First-principles data

| crystal | space group | case | theory | DOS within ~0.2 eV of EF [states/eV per atom] |
|---|---|---|---|---|
| (001) Nb₂VSi₆ surface | C222, #21 | 13.0 Å thick layer | GGA-PBEsol | 0.697 |